When LaPd in Cmcm is calculated with DFT (PBEsol), the density of states within about 0.2 eV of the Fermi level is 0.757 states/eV per atom and the mean Fermi velocity is 4.917 10⁵ m/s.